First-principles data

- Rb₂P₃N₃ (Fmmm): PET-OMAD-S (machine-learned potential) (remark: doubtful: the cell and its end members may not have kept one structure) RbN₃–RbP₃ mixing energy (I4/mcm endmembers as reference) 137.7 meV/atom